Compound	Case	Theory	Remark	Result
rearranged form of bare β-Ga2O3(010), after adsorbing 7.3 HBr per nm²	removal of one surface atom as GaBr3(g), 1.37 nm² cell	HSE06//r2SCAN+rVV10	not checked against measurements; a rebuilt layer, which a real surface needn't reach; an upper bound	energy cost of removal at the easiest site found, with any ligands abstracted from the surface 0.59 eV
C40 niobium disilicide	-	TASK	not checked against measurements	areal ballistic conductance for transport normal to the (0001) plane 0.344 ×10¹⁵ S/m²; areal ballistic conductance for transport normal to the (10-10) plane 0.352 ×10¹⁵ S/m²; areal ballistic conductance for transport normal to the (11-20) plane 0.366 ×10¹⁵ S/m²; areal ballistic conductance for transport normal to the (10-11) plane 0.378 ×10¹⁵ S/m²; ballistic conductance per area, mean over all planes 0.371 ×10¹⁵ S/m²
amorphous In-Ga-Zn oxide (In:Ga:Zn = 1:3:6)	O atom (bonded to 1 In, 1 Ga and 1 Zn at 1.78 to 2.08 Å), defect-free, quenched sample 2	HSE06 on r2SCAN geometries	such values missed their lab check; a learned potential made the glass	nuclear quadrupole coupling constant C_Q of ¹⁷O 5.52 MHz
otherwise H-terminated Si(001)-(2×1)	reaction Cl* + H* → HCl(g) (recombinative desorption; both atoms leave one Ge atom) with both atoms from the first of two neighbouring top atoms that aren't dimerised (GeH-Cl and GeH-H), 2.36 nm² surface cell	ωB97M-V//r2SCAN+rVV10	not checked against measurements	E_rxn to fully separated products 1.60 eV; energy change of reaction up to the adsorbed products 1.39 eV; energy cost of desorbing the gaseous product from the surface 0.20 eV
SiO adsorbed on Rh(111)	-	rev-vdW-DF2	this method missed its lab check on binding energies	ΔG_ads (harmonic approximation, 200 °C, 10 Pa) -1.72 eV; ΔG_ads (harmonic approximation, 300 °C, 10 Pa) -1.49 eV; ΔG_ads (harmonic approximation, 400 °C, 10 Pa) -1.26 eV
surface dissociation step CH₃NH* + * → CH₃N* + H* on Al/Rh-terminated RhAl(110)	-	harmonic transition-state theory on optB88-vdW//rev-vdW-DF2	the same calculation in rev-vdW-DF2 missed its lab check on barriers	200 °C forward rate constant, log10(k/s⁻¹) 5.9; 300 °C forward rate constant, log10(k/s⁻¹) 7.2; 400 °C forward rate constant, log10(k/s⁻¹) 8.2; log10 of the backward rate constant in site⁻¹ s⁻¹ at 300 °C and unit coverages 3.6
polar orthorhombic (Pca21) ZrO2 with Ge on 6.25% of the cation sites	(111) film at +1% biaxial strain, one quasi-random Zr30Ge2O64 cell, single domain, axis 1 the long one and 3 along the polarization as counted from fluorite	DFT (LDA)	not checked against measurements	C44 79 GPa; C55 66 GPa; C66 104 GPa
dissociation of InF₃(CO)⁻ into InF₂(CO) and F⁻ in the gas phase	-	ωB97M-V//ωB97X-D3(BJ)	not checked against measurements; the ion is at best metastable	dissociation energy at 0 K 3.21 eV